Compound & Space group & Case & Theory & Remark & Result \\
\hline
Zr$_{2}$TiN$_{3}$ & P2/m & neutral carbon in an interstitial position, 24-atom cell & r²SCAN & - & D(E) averaged from about 0.4 eV below to about 0.4 eV above E$_{F}$ 0.327 states/eV per atom \\
TiTaC & Imma & substitutional niobium impurity at the titanium site, 1 in 8 & r²SCAN & doubtful: the average over energy may be far from the value at the Fermi level itself, and can even change the other way & D(E) averaged from about 0.4 eV below to about 0.4 eV above E$_{F}$ 0.531 states/eV per atom \\
In$_{4}$Te$_{3}$ & R$\bar{3}$m & neutral oxygen in an interstitial position, 28-atom cell & GGA-PBEsol & - & D(E) averaged from about 0.4 eV below to about 0.4 eV above E$_{F}$ 0.402 states/eV per atom \\
Si$_{3}$C & P$\bar{4}$m2 & - & GGA-PBE & - & D(E) averaged from about 0.4 eV below to about 0.4 eV above E$_{F}$ 0.123 states/eV per atom \\
rutile-type RuO$_{2}$ & - & neutral oxygen monovacancy, 24-atom cell & DFT-LDA & - & D(E) averaged from about 0.4 eV below to about 0.4 eV above E$_{F}$ 0.686 states/eV per atom \\
Ni & Fm-3m & Mn substituting for Ni, 1 in 27 & r²SCAN & - & D(E) averaged from about 0.4 eV below to about 0.4 eV above E$_{F}$ 1.106 states/eV per atom; spin polarization P close to the Fermi level -71.16 %; total spin moment m$_{s}$ of the cell 21.64 Bohr magnetons; largest single-site spin moment (m$_{max}$) 3.433 Bohr magnetons \\
SnGe$_{9}$ & Cm & neutral germanium monovacancy (site 8 of 9), 30-atom cell & GGA-PBEsol & doubtful: it relaxed to a cell whose proportions differ from the given one's by over 8% & D(E) averaged from about 0.4 eV below to about 0.4 eV above E$_{F}$ 0.234 states/eV per atom \\
Hf4ZrTiN6 & Cm & Nb substituting for Hf (site 1 of 4), 12.5% Nb & r²SCAN & - & D(E) averaged from about 0.4 eV below to about 0.4 eV above E$_{F}$ 0.325 states/eV per atom \\
YTi3O6 & R3 & - & GGA-PBEsol & doubtful: the smearing may have much effect on the result & D(E) averaged from about 0.4 eV below to about 0.4 eV above E$_{F}$ 0.668 states/eV per atom; largest single-site spin moment (m$_{max}$) 0.000 Bohr magnetons \\
NaLiHg & P$\bar{6}$m2 & substitutional silver impurity at the lithium site, 1 in 12 & GGA-PBE & - & D(E) averaged from about 0.4 eV below to about 0.4 eV above E$_{F}$ 0.450 states/eV per atom \\
NiPS & P213 & Br substituting for S, 1 in 8 & DFT-LDA & - & D(E) averaged from about 0.4 eV below to about 0.4 eV above E$_{F}$ 0.500 states/eV per atom \\
PtPd$_{2}$ & P$\bar{3}$m1 & - & GGA-PBE & doubtful & D(E) averaged from about 0.4 eV below to about 0.4 eV above E$_{F}$ 1.539 states/eV per atom \\